Ba2Pd6GaAs (R-3m) was studied in MACE-MPA-0 (machine-learned potential), where its cell volume per atom equals 22.7 A^3/atom.
Nb8Mn (I4/mmm) was studied in HSE12s, where its near-Fermi-level density of states (DOS, window half-width ≈ 0.2 eV) equals 0.971 states/eV per atom.
Within PBEsol, Hf4TeSe3 (C2) (+0.8% biaxial strain in the (010) plane) is found to have an elastic strain energy of 1.745 meV atom⁻¹ and an average in-plane normal stress (+ tensile, − compressive) of 1.856 GPa.
Within HSE06, HfZrSi4C6 (Cm) is found to have a unit cell dimension a of 5.565 angstrom, a cell length b of 9.878 angstrom, a c lattice constant of 5.565 angstrom, a calculated density of 5.237 g/cc, an avg. NN distance r_NN of 1.925 angstrom and a conventional unit cell angle β of 109.7 °.
Within SG4, Ga5Al2As5Sb2 (R3m) is found to have a formation energy from the elements of -0.19 eV/atom.
Within PET-OMat-S (machine-learned potential), FePd6Mn (P4/mmm) is found to have a cell volume per atom of 14.9 A^3/atom.
Re2S3Se (R3m) was studied in LDA, where its near-Fermi-level density of states (DOS, window half-width ≈ 0.4 eV) equals 0.843 states/eV per atom.
Within r2SCAN+D3(BJ), TeAsBr (P21/m) is found to have an orientationally averaged effective hole mass (harmonic average) of 1.097 m_0, a Voigt–Reuss–Hill shear modulus of 11.32 GPa, a Young's modulus (Voigt–Reuss–Hill average) of 29.13 GPa, a relative total energy (C2/m phase taken as zero) of 3.35 meV atom⁻¹ and a ν_VRH of 0.287.
Within PET-MAD-S 1.6 (machine-learned potential), In3AlB8 (P6/mmm) is found to have an incompressibility of 152 GPa.
Within rVV10, IrI3 (iridium(III) iodide) (P-31m) is found to have a calculated minimum vertical band gap of 1.118 eV.
BeCd6S7 (R3) was studied in GW (G0W0 from r2SCAN), where its calculated bandgap energy equals 2.55 eV.
Within GLLB-SC, monoclinic yttria (at p = 20 GPa) (remark: doubtful) is found to have an orientationally averaged effective hole mass (harmonic average) of 2.434 m_0.
Within PBEsol, Nb4HgC2As (P-6m2) is found to have a near-Fermi-level density of states (DOS, window half-width ≈ 0.2 eV) of 0.326 states/eV per atom.
C4Cl6 (C2/m) (at 3 GPa) was studied in rVV10, where its orientationally averaged effective hole mass (harmonic average) equals 1.317 m_0.
MoNi3 (R-3m) was studied in PBEsol, where its net spin moment equals 0.15 μB per atom.
Within PBEsol, Cs2TaCl4I2 (I4/mmm) is found to have a cell volume per atom of 33.8 A^3/atom.